Calculations on one Ta atom on free-standing monolayer h-BN with an isolated B vacancy, rim-substituted by 3 O atoms (where it lands) with r2SCAN+rVV10 yield a q_Bader(Ta) of 0.66 e, a Hirshfeld moment on Ta of 2.66 μ_B, a net magnetic moment (spin) of 3 μ_B, a shortest Ta-O distance of 2.21 Å and a shortest Ta-B distance of 2.32 Å. With r2SCAN on r2SCAN+rVV10 geometries, we obtain for a surface Ta atom (bonded to H and 5 N; 0.5 Å below the adsorbate-free surface's top heavy atom) beside reacted H2S (split into SH (on Ta) and H (on Ta)) on distorted form of the adsorbate-free c-TaN(100) surface (coverage 0.65 per nm²) (remark: the thin slab distorts; the surface is metastable, as it has a lower form; other products may be lower) a ground-state Bader charge of Ta of 2.02 e and a q_Bader(Ta) with the core hole (hole charge included) of 1.48 e.